## GaInPSb (Pmm2)
PET-OMAD-S (machine-learned potential) results
cell volume per atom: 26.8 Å3/atom

## CoCuAl2 (No. 123), -1.5% uniaxial strain along [001]
GGA-PBE results
cell volume per atom: 12.5 Å3/atom